DFT results

[HSE06 + SOC] B in Pnnm, orthorhombic, electrons as charge carriers: S at carrier concentration 1e+18 cm⁻³ and T = 900 K = -704 μV/K, S at carrier concentration 1e+19 cm⁻³ and T = 900 K = -506 μV/K, S at carrier concentration 1e+20 cm⁻³ and T = 900 K = -310 μV/K, S at carrier concentration 1e+21 cm⁻³ and T = 900 K = -128 μV/K
[r2SCAN + SOC] MoTe4Br in P-1, triclinic, electrons as charge carriers (remark: The undoped crystal's own electrons and holes change the coefficient by 10 μV/K or more up to 10¹⁸ per cm³ at 900 K, and the second set's often at heavier doping and lower temperature too. Those values hang on the gap, and on giving electrons and holes the same relaxation time. r2SCAN usually makes a gap too narrow. HSE06 gives these bands a gap of 1.29 eV): S at carrier concentration 1e+18 cm⁻³ and T = 900 K = -471 μV/K, S at carrier concentration 1e+19 cm⁻³ and T = 900 K = -482 μV/K, S at carrier concentration 1e+20 cm⁻³ and T = 900 K = -292 μV/K, S at carrier concentration 1e+21 cm⁻³ and T = 900 K = -106 μV/K
[HSE06 + SOC] TaGaBa2O6 in Fm-3m, cubic, p-type carriers: S at carrier concentration 1e+18 cm⁻³ and T = 900 K = 858 μV/K, S at carrier concentration 1e+19 cm⁻³ and T = 900 K = 660 μV/K, S at carrier concentration 1e+20 cm⁻³ and T = 900 K = 462 μV/K, S at carrier concentration 1e+21 cm⁻³ and T = 900 K = 265 μV/K
[HSE06 + SOC] ferrielectric InCuP2S6, electrons as charge carriers: S at carrier concentration 1e+18 cm⁻³ and T = 900 K = -526 μV/K, S at carrier concentration 1e+19 cm⁻³ and T = 900 K = -331 μV/K, S at carrier concentration 1e+20 cm⁻³ and T = 900 K = -158 μV/K, S at carrier concentration 1e+21 cm⁻³ and T = 900 K = -66 μV/K
[HSE06 + SOC] Bi2Se3O10 in C2/c, monoclinic, p-type carriers: S at carrier concentration 1e+18 cm⁻³ and T = 900 K = 792 μV/K, S at carrier concentration 1e+19 cm⁻³ and T = 900 K = 593 μV/K, S at carrier concentration 1e+20 cm⁻³ and T = 900 K = 395 μV/K, S at carrier concentration 1e+21 cm⁻³ and T = 900 K = 200 μV/K
[HSE06 + SOC] ULMOF-2 (C14H8Li2O4), p-type carriers (remark: The holes are so heavy that they may hop rather than move in bands, which the calculation assumes): S at carrier concentration 1e+18 cm⁻³ and T = 900 K = 779 μV/K, S at carrier concentration 1e+19 cm⁻³ and T = 900 K = 581 μV/K, S at carrier concentration 1e+20 cm⁻³ and T = 900 K = 382 μV/K, S at carrier concentration 1e+21 cm⁻³ and T = 900 K = 182 μV/K
[r2SCAN + SOC] 4H-AlN in P63mc, holes: S at carrier concentration 1e+18 cm⁻³ and T = 900 K = 819 μV/K, S at carrier concentration 1e+19 cm⁻³ and T = 900 K = 622 μV/K, S at carrier concentration 1e+20 cm⁻³ and T = 900 K = 425 μV/K, S at carrier concentration 1e+21 cm⁻³ and T = 900 K = 241 μV/K
[HSE06 + SOC] spinel Al2CdS4, p-type carriers: S at carrier concentration 1e+18 cm⁻³ and T = 900 K = 789 μV/K, S at carrier concentration 1e+19 cm⁻³ and T = 900 K = 590 μV/K, S at carrier concentration 1e+20 cm⁻³ and T = 900 K = 392 μV/K, S at carrier concentration 1e+21 cm⁻³ and T = 900 K = 194 μV/K
[HSE06 + SOC] HfAlCuS4 in Imma, orthorhombic, electrons as charge carriers: S at carrier concentration 1e+18 cm⁻³ and T = 900 K = -516 μV/K, S at carrier concentration 1e+19 cm⁻³ and T = 900 K = -328 μV/K, S at carrier concentration 1e+20 cm⁻³ and T = 900 K = -162 μV/K
[HSE06 + SOC] hexagonal diamond Si, electrons as charge carriers: S at carrier concentration 1e+18 cm⁻³ and T = 900 K = -632 μV/K, S at carrier concentration 1e+19 cm⁻³ and T = 900 K = -476 μV/K, S at carrier concentration 1e+20 cm⁻³ and T = 900 K = -286 μV/K, S at carrier concentration 1e+21 cm⁻³ and T = 900 K = -130 μV/K
[r2SCAN + SOC] InAgP2Se6 in P-31c, trigonal, p-type carriers (remark: The undoped crystal's own electrons and holes change the coefficient by 10 μV/K or more up to 10¹⁹ per cm³ at 900 K, and the second set's often at heavier doping and lower temperature too. Those values hang on the gap, and on giving electrons and holes the same relaxation time. r2SCAN usually makes a gap too narrow. HSE06 gives these bands a gap of 1.42 eV): S at carrier concentration 1e+18 cm⁻³ and T = 900 K = 38 μV/K, S at carrier concentration 1e+19 cm⁻³ and T = 900 K = 558 μV/K, S at carrier concentration 1e+20 cm⁻³ and T = 900 K = 379 μV/K, S at carrier concentration 1e+21 cm⁻³ and T = 900 K = 184 μV/K
[HSE06 + SOC] orthorhombic PdS2 in Pbca, holes: S at carrier concentration 1e+18 cm⁻³ and T = 900 K = 272 μV/K, S at carrier concentration 1e+19 cm⁻³ and T = 900 K = 423 μV/K, S at carrier concentration 1e+20 cm⁻³ and T = 900 K = 239 μV/K, S at carrier concentration 1e+21 cm⁻³ and T = 900 K = 76 μV/K